DFT results

* W (space group Im-3m), Zr on W's site at the 1/2⟨111⟩ screw dislocation, Burgers vector 1/2⟨111⟩, line along ⟨111⟩, one defect per 8.2 Å of line: PBEsol distance between Zr and its closest neighboring atom in the bulk 2.77 Å, Löwdin atomic charge on Zr (bulk) -0.08 e
* ruthenium (space group P63/mmc), Ru-site Zr at an ⟨a⟩ edge dislocation of the prismatic slip system, dislocation with 1/3⟨11-20⟩ Burgers vector on the (1-100) slip plane, line sense along [0001], supercell length 8.5 Å per defect along the line: PBEsol shortest bond length of Zr at the dislocation core 2.7 Å, Löwdin Q(Zr), core site 0.17 e, core-centre distance of the minimum-energy site 1.7 Å, ΔV/V (Voronoi) of its most favorable site in the clean core 21.2 %